Calculated properties

We ran transition-state theory on r2SCAN+rVV10 on one HCl molecule in a-GeSe2 (at one cell's bottleneck, in a ring of 10 Ge and 10 Se atoms, centred 2.49 Å from the nearest atom of the undisturbed glass, closest contact H to Se 2.03 Å) (remark: not checked against measurements; a learned potential made the glass; may hold only below about 10^4 Pa; uncertain by an order of magnitude or more; a real film may be far more permeable) and found that its log10(P in mol/m/s/Pa) for the given cell, dilute-gas regime, 25 °C is -20.1.
We ran transition-state theory on rev-vdW-DF2 on r2SCAN+rVV10 geometries on one NH3 molecule in borosilicate glass with four B to 15 Si (modelled as Si30B8O72) (remark: not checked against measurements; the glass is a bond-switching model; uncertain by an order of magnitude or more; a real film may be far more permeable; in some cells a lower path may be missing) and found that its log10 of the permeation coefficient in mol/(m·s·Pa) (low-pressure limit, 200 °C, median of 5 cells) is -23.7, its log10 of the permeation coefficient in mol/(m·s·Pa) (low-pressure limit, 400 °C, median of 5 cells) is -21.2 and its log10 of the permeation coefficient in mol/(m·s·Pa) (low-pressure limit, 900 °C, median of 5 cells) is -18.6.